Calculated properties

| crystal | space group | method | softest optical mode frequency at q = 0 (negative if unstable) [cm^-1] |
|---|---|---|---|
| RbCs2As | Fm-3m | vdW-DF3-opt1 | 52.01 |